Calculated properties

Crystal	System	Theory	Remark	Initial-state O 1s core-level binding energy shift relative to the O average in the defect-free film [eV]	Change in the atom's initial-state O 1s binding energy on introducing the defect [eV]
amorphous InGaZnO$_{4}$ cooled from the melt at 270 K/ps	O atom (bonded to 2 In and 1 Ga; 3.19 Å from the defect) at an O vacancy (charge +2; the missing O was bonded to 2 In, 1 Ga and 1 Zn; nearest metals In at 2.3 Å, Zn at 2.5 Å, In at 3.0 Å, Ga at 3.3 Å and Ga at 3.4 Å)	r2SCAN	not checked against measurements; a learned potential made the glass; includes a lasting rearrangement of the glass; without the cell's charged background, about 0.2 eV higher per unit of positive charge; with the core hole its sign may differ	0.42	-0.04